Ir/Ta(100) (single adatom) by transition-state theory on r²SCAN+rVV10 (remark: this method missed its lab check on barriers; the prefactor is assumed, and may be tenfold off) → rate per path of the adatom exchange mechanism with a surface-layer atom at 25 °C 1.1e-22 s⁻¹, rate per path of the adatom exchange mechanism with a surface-layer atom at 100 °C 8.5e-16 s⁻¹, rate per path of the adatom exchange mechanism with a surface-layer atom at 250 °C 6.4e-08 s⁻¹, rate per path of the adatom exchange mechanism with a surface-layer atom at 400 °C 0.0015 s⁻¹
a single Ru adatom on monolayer WS2 by transition-state theory on rev-vdW-DF2 with r²SCAN+rVV10's prefactor (remark: the same calculation in r2SCAN+rVV10 missed its lab check on barriers) → site-to-site jump frequency per path along the easiest direction at 25 °C 4.7e-05 s⁻¹, site-to-site jump frequency per path along the easiest direction at 100 °C 0.17 s⁻¹, site-to-site jump frequency per path along the easiest direction at 250 °C 1900 s⁻¹, site-to-site jump frequency per path along the easiest direction at 400 °C 340000 s⁻¹
quartz (SiO₂) (P3₂21), Cd(Si) center, under the most favourable growth conditions for the dopant, Δμ_Cd = -1.67 eV and Δμ_Si = -6.86 eV relative to the elemental phases by r²SCAN with HSE06 band edges + a polaron self-interaction correction (remark: not converged with the cell's size; not checked against measurements) → ΔEf(q = -1) with the Fermi energy at the VBM 7.49 eV, defect formation energy at mid-gap 3.60 eV
zinc-blende GaP, La(Ga) center, uncharged by PBEsol (partly with r²SCAN force constants) + T-matrix and Boltzmann transport (remark: the same calculation in r2SCAN missed its lab check; from a small supercell, whose images affect the defect strongly; rough, as an atom is too loosely held to be harmonic) → critical defect concentration for a 10% drop in κL at 300 K 1.7e+18 cm^-3, critical defect concentration for a 50% drop in κL at 300 K 2.3e+19 cm^-3
interstitial H at the Σ5 (310)[001] symmetric tilt grain boundary in θ-CuAl2, 1 solute atom per 0.91 nm² by PBEsol (remark: not checked against measurements) → effect of solute on work of separation, per solute atom, Rice-Wang (positive = cohesion-enhancing, negative = embrittling), ground-state solute site on either fracture surface -0.73 eV
monolayer of GeS isostructural with SnS, biaxial strain: -1%, starting geometry for relaxation: polar by r²SCAN+rVV10 (remark: not checked against measurements) → d_min(Ge–S) for Ge with CN = 5 2.40 angstrom, longest Ge–S bond distance at the 5-coordinate Ge site 3.43 angstrom
amorphous Si₃N₄ surface with 4.3 NH₂ and 4.3 NH groups per nm² after WCl₅ reacts with N-H* to form N-WCl₄* and release HCl, reaction WCl4* + H2 → WHCl3* + HCl, 1.16 nm² periodic slab model by r²SCAN+rVV10 (remark: not checked against measurements; its edge-sharing tetrahedra may be unusually reactive; one patch of a glass that a learned potential made; the slab has a lower form) → activation barrier from the adsorbed state 1.22 eV, transition-state energy relative to the separated reactants 1.14 eV, reaction energy to the adsorbed products, relative to the separated reactants 0.76 eV, ΔE, separated reactants → separated products 1.23 eV, desorption energy of the gaseous by-product 0.47 eV
HCl(a) → Cl(a) + H(a) step on a tetragonal MoSi₂(112) slab with Si termination and a pre-existing N adlayer of 9.7 atoms per nm², periodic surface cell of 1.24 square nanometres by r²SCAN+rVV10//rev-vdW-DF2 (remark: the same calculation in rev-vdW-DF2 missed its lab check on clean surfaces' barriers; the surface itself rearranges; an adsorbed state may be short-lived; only a state on top of the layer, and a chemisorbed one may have been missed; the layer has a lower arrangement that the search missed; the barrier may be too high, as the path starts above the reactants' lowest state; may include a further rebuilding of the surface) → transition-state energy relative to the adsorbed reactant 0.60 eV
aqueous-phase [VO₂(C₄H₆O₆)(H₂O)₃]+, distorted octahedral, singlet, ligand bound by 1 carboxyl O, protonated at alcohol O ×2 and carboxyl O ×2; ligand, in any protonation state: L-tartrate by B3LYP-D4/C-PCM with no outer waters → largest harmonic wavenumber 3812 cm^-1
an adlayer of Al(CH3) on Mo(110), 1.12 nm² cell by rev-vdW-DF2 (remark: not checked against measurements) → mean reaction energy per adsorbate for forming the adlayer from Al(s), CH₄(g) and H₂(g), at 0.9 nm⁻² -0.63 eV, mean reaction energy per adsorbate for forming the adlayer from Al(s), CH₄(g) and H₂(g), at 3.6 nm⁻² -0.84 eV, mean reaction energy per adsorbate for forming the adlayer from Al(s), CH₄(g) and H₂(g), at 7.1 nm⁻² -0.87 eV, mean reaction energy per adsorbate for forming the adlayer from Al(s), CH₄(g) and H₂(g), at 8.9 nm⁻² -0.83 eV, mean reaction energy per adsorbate for forming the adlayer from Al(s), CH₄(g) and H₂(g), at 9.8 nm⁻² -0.69 eV, mean reaction energy per adsorbate for forming the adlayer from Al(s), CH₄(g) and H₂(g), at 10.7 nm⁻² -0.58 eV
gaseous ScH2, name: scandium dihydride by ωB97M-V//ωB97X-D3(BJ) (remark: not checked against measurements; a ground state's spin is unsure) → adiabatic ionization energy 6.69 eV
gas-phase decomposition of the SiH₂(NSi₂H₆)⁻ anion to NSi₂H₆⁻ and neutral SiH₂ by ωB97M-V//ωB97X-D3(BJ) (remark: not checked against measurements) → fragmentation energy at 0 K 2.43 eV